Simulation summary

We ran WC on strontium magnesium oxide (SrMgO₄) (space group C2) (+0.5% (100) biaxial strain) and found that its mean electron mass is 1.36 m_e.
We ran r²SCAN on BeZnSi₂As₄ (space group C2) (remark: doubtful) and found that its mean electron mass is 0.35 m_e.